Simulation summary

MoHf2Li10N8 (space group P21/m, no. 11)
functional: DFT-r2SCAN
energy above competing phases: 40 meV/atom

Nb3SbS6 (space group Cm, no. 8)
functional: DFT-r2SCAN
energy above competing phases: 38 meV/atom

AuPd2Mg3H3 (space group Pmmm, no. 47)
functional: DFT-r2SCAN
energy above competing phases: 38 meV/atom
states at Fermi level: 0.19 per eV per atom

InMgLa (space group P-62m, no. 189)
functional: DFT-r2SCAN
energy above competing phases: -48 meV/atom
states at Fermi level: 0.14 per eV per atom

B33 NiHf (space group Cmcm, no. 63)
functional: DFT-r2SCAN
energy above competing phases: -76 meV/atom
states at Fermi level: 0.56 per eV per atom

LuSCl (space group Pbcn, no. 60)
functional: r²SCAN+rVV10
energy above competing phases: 31 meV/atom

ZnNaP (space group P63/mmc, no. 194)
functional: DFT-r2SCAN
energy above competing phases: -104 meV/atom

GaCuSi2As4 (space group I-4, no. 82)
functional: DFT-HSE06
energy above competing phases: -17 meV/atom